Simulation summary

Crystal & Symmetry & Case & Functional & Remark & Result \\
\hline
Ti3TaC2 & R-3m, No. 166 & - & hybrid DFT (HSE06) & - & DOS within ~0.4 eV of EF 0.531 states/eV per atom \\
MgCo2P2 & I4/mmm, No. 139 & Pd_Co center, 1 in 10 & DFT-LDA & - & DOS within ~0.4 eV of EF 0.572 states/eV per atom \\
Y2NiAl8 & P4/mmm, No. 123 & - & hybrid DFT (HSE06) & - & DOS within ~0.4 eV of EF 0.257 states/eV per atom \\
SrAuSi & P-3m1, No. 164 & - & optB88-vdW & - & DOS within ~0.4 eV of EF 0.628 states/eV per atom \\
MoNi7 & P-6m2, No. 187 & Mo_Ni^× center (site 3 of 3), 24-atom cell & DFT-LDA & - & DOS within ~0.4 eV of EF 1.303 states/eV per atom \\
Ag2CuZn3 & Cmmm & - & DFT (r2SCAN) & - & DOS within ~0.4 eV of EF 0.231 states/eV per atom \\
MgLa2YO & P4/mmm & - & hybrid DFT (HSE06) & - & DOS within ~0.4 eV of EF 0.689 states/eV per atom \\
TaCo6Al & P-6m2, No. 187 & Ta_Co^× center (site 2 of 2), 24-atom cell & N12 & - & DOS within ~0.4 eV of EF 1.292 states/eV per atom; spin polarization ratio near the Fermi energy -8.24 %; net spin magnetization integrated over the cell 3.89 Bohr magnetons; largest single-site spin moment (m_max) 0.582 Bohr magnetons \\
Hf2CSe & P63/mmc & - & DFT (PBEsol) & - & DOS within ~0.4 eV of EF 0.210 states/eV per atom \\
Nb5Cu4Si4 & I4/m, No. 87 & - & BEEF-vdW & - & DOS within ~0.4 eV of EF 0.342 states/eV per atom \\
Mo2RuAl5 & P4/mmm, No. 123 & Pd_Ru center, 1 in 4 & optB88-vdW & - & DOS within ~0.4 eV of EF 0.634 states/eV per atom \\
MgCu6O8 & Fm-3m, No. 225 & O_i^× center, 30-atom cell & DFT (r2SCAN) & - & DOS within ~0.4 eV of EF 0.484 states/eV per atom \\
CrPt7 & Fm-3m & Fe substituting for Cr, 1 in 4 & r²SCAN+rVV10 & - & DOS within ~0.4 eV of EF 1.201 states/eV per atom; spin polarization ratio near the Fermi energy 13.58 %; net spin magnetization integrated over the cell 19.1 Bohr magnetons; largest single-site spin moment (m_max) 3.668 Bohr magnetons \\
SrCo6S8 & R-3, No. 148 & - & hybrid DFT (HSE06) & doubtful: the average over energy may be far from the value at the Fermi level itself, and can even change the other way & DOS within ~0.4 eV of EF 0.314 states/eV per atom \\
ordered Sc2P0.5As0.5Bi & P2/m, No. 10 & - & HSEsol & - & DOS within ~0.4 eV of EF 0.201 states/eV per atom \\
Sr3Cu2Sn7 & P2/m & - & r²SCAN+D3(BJ)-ATM+SOC & - & DOS within ~0.4 eV of EF 0.388 states/eV per atom \\
D022 NbAl3 & I4/mmm & - & SCAN+rVV10 & - & DOS within ~0.4 eV of EF 0.155 states/eV per atom \\
NbRuPt2 & P4/mmm, No. 123 & H_i^× center, 32-atom cell & HISS & - & DOS within ~0.4 eV of EF 0.441 states/eV per atom \\
Mo2Ir5Pt & Amm2, No. 38 & - & r²SCAN+SOC & - & DOS within ~0.4 eV of EF 0.727 states/eV per atom \\
TaNi & P4/nmm, No. 129 & vanadium at the Ta position, 1 in 16 & r²SCAN+SOC & - & DOS within ~0.4 eV of EF 0.534 states/eV per atom \\
PdPt3Ge2 & Pmc21, No. 26 & - & DFT (PBEsol) & - & DOS within ~0.4 eV of EF 0.199 states/eV per atom; VRH shear modulus G 31.81 GPa; Young's modulus E in the Hill approximation 90.53 GPa; Voigt-Reuss-Hill Poisson ratio ν_VRH 0.423; longitudinal wave velocity of the polycrystalline aggregate 3.967 km/s; transverse acoustic velocity vT in polycrystalline form 1.448 km/s \\
Ta4MoS3Se7 & R3m, No. 160 & - & rVV10 & - & DOS within ~0.4 eV of EF 0.571 states/eV per atom \\
Ti5O & C2/c & neutral N interstitial, 36-atom cell & DFT (PBEsol) & - & DOS within ~0.4 eV of EF 0.824 states/eV per atom \\
Pd5BiAs & P4/mmm, No. 123 & Bi_Pd^× center (11-fold site), 28-atom cell & r²SCAN+SOC & - & DOS within ~0.4 eV of EF 0.498 states/eV per atom \\
Ru5Ni3 & P-6m2, No. 187 & - & DFT (PBEsol) & - & DOS within ~0.4 eV of EF 1.206 states/eV per atom \\
LaCoGeN & P4/nmm, No. 129 & - & rev-vdW-DF2 & - & DOS within ~0.4 eV of EF 0.485 states/eV per atom \\
Zr5Mo & P4/mmm, No. 123 & Mn_Zr center (next to 4 Mo and 9 Zr), 1 in 20 & DFT (r2SCAN) & - & DOS within ~0.4 eV of EF 1.247 states/eV per atom; spin polarization ratio near the Fermi energy 1.54 %; net spin magnetization integrated over the cell 1.301 Bohr magnetons; largest single-site spin moment (m_max) 3.757 Bohr magnetons \\
disilicon carbide (Si2C) & P2/m, No. 10 & - & GFN1-xTB (tight binding) & doubtful: it relaxed to a cell whose proportions differ from the given one's by over 8% & DOS within ~0.4 eV of EF 0.089 states/eV per atom \\
PtAu3 & Pmmm & neutral Pt-on-Au antisite (next to 8 Au and 4 Pt), 32-atom cell & DFT (r2SCAN) & - & DOS within ~0.4 eV of EF 0.432 states/eV per atom \\
ScPd5Al4 & P4/mmm & W substituting for Sc, 1 in 4 & DFT (r2SCAN) & - & DOS within ~0.4 eV of EF 0.450 states/eV per atom \\
L21 TiNi2Sn & - & Hf_Ti center, 1 in 8 & DFT (r2SCAN) & - & DOS within ~0.4 eV of EF 0.599 states/eV per atom \\
Ti3FeAl3Si2 & P31m, No. 157 & Fe_Ti^× center, 27-atom cell & AM05 & - & DOS within ~0.4 eV of EF 0.695 states/eV per atom; spin polarization ratio near the Fermi energy -12.91 %; largest single-site spin moment (m_max) 2.033 Bohr magnetons \\